Pb$_3$CdSnS$_5$ (No. 160), -1% uniaxial strain parallel to [0001] / GGA-PBEsol / lowest zone-center optical phonon frequency (negative if imaginary): 36.39 cm-1